{"compound": "am-InGaZnO4", "system": "O atom (bonded to 2 In and 1 Ga; 3.74 Å from the defect) at an O vacancy (charge 0; the missing O was bonded to 1 Ga and 3 Zn; nearest metals Ga at 1.5 Å, Zn at 1.5 Å, Zn at 2.6 Å, Zn at 2.7 Å and Ga at 3.6 Å)", "method": "LAK on r²SCAN geometries", "remark": "such values missed their lab check; a learned potential made the glass", "NQCC C_Q for ¹⁷O [MHz]": 4.84}